According to r²SCAN+rVV10, a slab model of the orthorhombic Pbcn ZrO2 (010) surface (free-standing, 6 cation layers) (top and bottom surfaces each with 2 H2O added per 26 Å², Miller indices of the 5.0 × 5.6 × 5.2 Å cell) (remark: not checked against measurements; the Pbcn crystal isn't quite a minimum; it may have no barrier to the lower form; sensitive to the arrangement of H; only metastable; the k-mesh can miss a band edge) has an electron affinity (EA) based on the bulk conduction band edge, averaged over the top and bottom surfaces of 1.21 eV.